Simulation summary

* ZrNi2Si2 (I4/mmm): rMS-RPBEl density of states within about 0.2 eV of the Fermi energy 0.560 states/eV per atom
* Pt8Mg (#139): r²SCAN density of states within about 0.2 eV of the Fermi energy 0.909 states/eV per atom
* Ba2Cu2AsSbF2 (P4mm): r²SCAN density of states within about 0.2 eV of the Fermi energy 0.345 states/eV per atom
* Al6CuAgNi2 (#156), applied [0001]–[11-20] shear of +3%: GGA-PBEsol density of states within about 0.2 eV of the Fermi energy 0.209 states/eV per atom, strain energy 3.033 meV/atom, shear stress 2.261 GPa
* MnCuS2 (#194), using the CuCoS2 cell parameters: vdW-DF density of states within about 0.2 eV of the Fermi energy 0.332 states/eV per atom, spin polarisation near the Fermi level -94.55 %, maximum local spin moment 1.904 μB
* 2H-NbSe2 (#194), under uniaxial strain of +4.5% in the [1-100] direction, other dimensions fixed: HISS density of states within about 0.2 eV of the Fermi energy 0.798 states/eV per atom
* NiAs-type TiTe: GGA-PBEsol density of states within about 0.2 eV of the Fermi energy 0.640 states/eV per atom, average band velocity magnitude at EF 2.130 10⁵ m/s
* CuMo4GeC2 (#187): MS-B86bl density of states within about 0.2 eV of the Fermi energy 0.579 states/eV per atom